## diamond-cubic Ge [Fd-3m], As on Ge's site next to a vacancy of Ge, at the measured lattice, charge 0, spin 1/2, about Cs symmetry, nucleus: Ge with 3 Ge at 2.47 to 2.55 Å, 3.52 Å from the atom with the most spin, mean of 2 alike
r2SCAN on HSE06 geometries results
remark: probably depends on the cell's size; sensitive to the k-mesh; the isotropic part lacks core polarization
isotropic component of the germanium-73 hyperfine tensor: -32.7 MHz
⁷³Ge dipolar hyperfine constant T (A∥ = a_iso + 2T): -1.81 MHz